InGaSSe (R3m), sheet, 4 layers | PBE0@PBE | calculated smallest direct gap 1.809 eV
β-MoTe2, ultrathin sheet, 1 monolayer | DFT-LDA | density of states N(E) averaged over approximately E_F ± 0.2 eV 0.260 states/eV per atom